| crystal | space group | functional | result | lab value |
|---|---|---|---|---|
| Pa1 Se1 | #12 | r2SCAN meta-GGA | density 10.56 g/cm³; energy above competing phases -28 meV/atom; cohesive energy 5.81 eV/atom; states at Fermi level 0.92 per eV per atom | - |
| Fe3 Ga1 H1 | #221 | r2SCAN meta-GGA | energy of formation -0.09 eV/atom | - |
| GaGeSe | P63mc | r2SCAN+rVV10 | hole mass in the heaviest direction 1.15 mₑ; holes' distance to the next band at their edge 0.16 eV; electrons' least distance to the next band, among the states near their edge 0.55 eV; holes' least distance to the next band, among the states near their edge 0.06 eV; distance from the electrons' edge to the other spin's 0.00 eV; distance from the holes' edge to the other spin's 0.00 eV | - |
| Br1 F4 Na1 Pb2 | #123 | r2SCAN meta-GGA | density 6.56 g/cm³; energy above competing phases -1 meV/atom; cohesive energy 3.84 eV/atom | - |
| I3 Li1 Y1 | #182 | r2SCAN+rVV10 | calculated band gap 0.00 eV | - |
| Ge2 Ta1 Ti2 | #127 | r2SCAN meta-GGA | net moment 0.00 μB/atom | - |
| Cu1 Si1 Sr1 | #194 | phonons alone in r2SCAN, at 300 K | mean free path of electrons at 300 K in r2SCAN 7.1 nm | - |
| scandium diiodide | #164 | DFT (PBEsol) | density 5.14 g/cm³; states at Fermi level 0.72 per eV per atom | - |
| Cs2BaF4 | I-42d | r2SCAN meta-GGA | static permittivity 13.6 | - |
| Ca1 Cs2 F4 | #139 | r2SCAN meta-GGA | density 4.23 g/cm³; energy above competing phases -2 meV/atom; cohesive energy 4.49 eV/atom | - |
| FeSi-type PtAl | - | DFT (PBEsol) | volume 14.4 Å³/atom | - |
| kesterite copper cadmium germanium sulfide | - | r2SCAN meta-GGA | density 4.61 g/cm³; energy above competing phases 14 meV/atom; cohesive energy 3.56 eV/atom | Cu2CdGeS4 (orthorhombic, Pmn21): density 4.6067 g/cm³ (X-ray density) |